* Zn3AuPd2 in P4/mmm: hybrid DFT (HSE06) minimum optical phonon frequency ω_min at the Γ point (imaginary modes negative) 59.45 cm^-1